First-principles data

Formula; System; Functional; Remark; Result
amorphous oxide of indium, gallium and zinc, metal atomic ratio 4:1:1; -; r2SCAN; a learned potential made the glass; "mean bond length between In and O 2.181 Å; mean bond length between Ga and O 1.909 Å; mean bond length between Zn and O 2.029 Å; average number of nearest neighbors per In atom 5.53; average number of nearest neighbors per Ga atom 4.51; average number of nearest neighbors per Zn atom 4.32"
solid In2(C7H17N2O)2(Me)4 (C7H17N2O has SMILES CN(C)CC([O-])CN(C)C); molecular crystal, space group P-1, 1 formula unit per primitive cell, an ordered model of a disordered crystal; rev-vdW-DF2; -; "average indium–oxygen bond length 2.231 Å; average indium–carbon bond length 2.172 Å; shortest nonbonded H...H distance between molecules 2.16 Å; shortest intermolecular C···H distance 2.84 Å; shortest nonbonded C...C distance between molecules 3.65 Å; shortest intermolecular In···C distance 3.96 Å"
amorphous In-Ga oxide (In:Ga = 1:5); -; r2SCAN; a learned potential made the glass; "mean bond length between In and O 2.179 Å; mean bond length between Ga and O 1.903 Å; average number of nearest neighbors per In atom 5.55; average number of nearest neighbors per Ga atom 4.48; average number of nearest neighbors per O atom 3.11"